Calculations on C6 Nb1 Ti5 (P-3m1) with optB86b-vdW yield a near-Fermi-level density of states (DOS, window half-width ≈ 0.4 eV) of 0.226 states/eV per atom. With mBEEF, we obtain for As1 Ca1 Cs1 (P4/nmm) an average volume per atom of 38.2 A^3/atom. With PBEsol, we obtain for Cd5 S5 Se1 Zn1 (P3m1) a CBM effective mass of 0.11 mₑ. Calculations on Ir1 Ru1 (R-3m) with PBEsol+DMFT yield a largest paramagnetic-state d-shell local moment at long times of 0.115 μ_B, a largest unscreened (instantaneous) d-shell local moment of 1.587 μ_B and a mass enhancement factor of 1.128. Calculations on CoGe (Pnma) (-3% biaxial strain in the (010) plane, other dimensions held) with PBEsol yield a lowest optical phonon frequency at Γ (imaginary shown as negative) of 116.0 cm^-1. Calculations on Mo2 Se3 Te1 (C2/m) with rVV10 yield an average volume per atom of 22.8 A^3/atom. Calculations on Fe1 Mn3 Ni4 Pt1 (Imm2) with MACE-MPA-0 (machine-learned potential) (remark: not the ground state) yield a G_VRH of 76.59 GPa, a modulus of elasticity (Hill average) of 193.4 GPa, a maximum zone-centre vibrational frequency of the computational cell of 236.6 cm^-1, a mixing energy relative to FePt₄Ni₄ and FeMn₄Ni₄ in the I4/mmm structure of -44.03 meV/atom, a Hill-averaged Poisson ratio of 0.263 and a speed of sound (longitudinal, polycrystalline) of 4.953 km s⁻¹. With r2SCAN, we obtain for Cs1 H6 In1 Li1 Rb1 (P3m1) ((0001) in-plane biaxial strain of -1.6%) a static k value of 9.3. With r2SCAN, we obtain for Fe1 Rb1 S2 (C2/c) (in the unit cell of RbFeSe₂) a maximum zone-centre vibrational frequency of the computational cell of 372.5 cm^-1 and a largest single-site spin moment (m_max) of 3.471 μ_B. With vdW-DF3-opt2, we obtain for NaAg2InCl6 (R3) an average volume per atom of 23.9 A^3/atom. With r2SCAN, we obtain for F3 H1 La4 Se2 Te2 (Cm) a CBM effective mass of 0.36 mₑ. With HSE06, we obtain for Sn1 Ti3 (Pm-3m) ((001) in-plane biaxial strain of +0.8%) an average volume per atom of 17.9 A^3/atom.